LaGa₆ [P4/nbm], (2 0 1) facet | r²SCAN | surface energy γ 0.71 J/m^2
Ti₂Pd₂Pt [Cmcm], (0 1 0) facet | r²SCAN+rVV10 | work function Φ 4.52 eV